- Ga₃Y₂LaN₆ (space group C2): SOGGA alloy formation enthalpy from the P3121 parent compounds LaGaN₂ and YGaN₂ -4.035 meV atom⁻¹